First-principles data

CuNbO3 (copper niobium oxide) (No. 14)
functional: r²SCAN
average distance from Cu to its 3 nearest neighbors: 1.976 Å